Computed values

1. monoclinic As2Se3, Pt substitutional on As, occupying 4e with 3 Se neighbours at an average 2.42 Å: r2SCAN+rVV10 with HSE06 band edges (remark: spin-orbit coupling matters here, and is left out; less sure for a partly filled d or f shell) E(+1/0) - E_VBM 0.54 eV, E_CBM - E(+1/0) 1.46 eV, E(0/−1) - E_VBM 1.24 eV, E_CBM - E(0/−1) 0.76 eV, E(−1/−3) - E_VBM 1.54 eV, E_CBM - E(−1/−3) 0.45 eV